DFT results

Formula & Symmetry & Case & Method & Remark & Result \\
\hline
MoVP2I2 & P-6m2 & - & rev-vdW-DF2 & - & volume 24 Å³/atom \\
MnFePd$_{6}$ intermetallic & #123 & - & DFT-PBE & - & mean density of states in a window of roughly ±0.2 eV centred on E$_{F}$ 0.748 states/eV per atom; spin polarization ratio near the Fermi energy -16.50 %; largest atomic spin magnetic moment 3.906 μB \\
Pb$_{2}$SSe & #123 & +1% uniaxial deformation along [001] & DFT-PBEsol & - & cell parameter a 4.244 Å; c-axis lattice parameter 6.062 Å; mass density 7.992 g/cm^3; mean nearest-neighbour distance 3.001 Å; minimum distance from S to its nearest neighbors 3.001 Å; distance from sulfur to the furthest atom in its first coordination sphere 3.031 Å \\
Cd$_{2}$SSe & #31 & under +1.2% shear between [100] and [010] & DFT (LDA) & - & mean nearest-neighbour distance 2.513 Å; minimum distance from Se to its nearest neighbors 2.580 Å; distance from selenium to the furthest atom in its first coordination sphere 2.598 Å \\
CuInSi2O6 & C2/c & - & DFT-HSE06 & - & calculated lowest direct band-gap energy E$_{dir}$ 2.961 eV \\
cadmium gallium nitride Cd$_{3}$GaN & #221 & - & DFT-PBEsol & without LO-TO splitting & highest-frequency Γ mode without LO–TO splitting 375 cm-1 \\
tantalum niobium nitride Ta$_{2}$Nb$_{3}$N$_{5}$ & #187 & biaxially strained by -2.4% in the (0001) plane & DFT-PBEsol & - & mean density of states in a window of roughly ±0.2 eV centred on E$_{F}$ 0.073 states/eV per atom; E$_{strain}$ 32.37 meV/atom; ⟨σ$_{∥}$⟩ (tension positive) -20.86 GPa \\
strontium titanium bismuth oxide Sr$_{2}$TiBiO$_{6}$ & #123 & - & DFT-r2SCAN & - & mean density of states in a window of roughly ±0.2 eV centred on E$_{F}$ 0.087 states/eV per atom \\